{"compound": "low-density amorphous InGaZnO4 (4.75 g/cm³)", "system": "Zn atom (neighbours O at 1.89, 1.91 and 1.93 Å; nearest metal In at 3.22 Å; 3.29 Å from the defect) at interstitial H (charge +1; as a hydroxyl; nearest metals Zn at 2.4 Å, Ga at 2.5 Å, Zn at 2.7 Å, Zn at 3.3 Å and Zn at 3.3 Å)", "method": "r2SCAN ΔSCF", "remark": "not checked against measurements; a learned potential made the glass; includes a lasting rearrangement of the glass; without the cell's charged background, about 0.2 eV higher per unit of positive charge", "core-level Zn 2p binding-energy shift (relative to its element's mean in the defect-free film) [eV]": 0.32}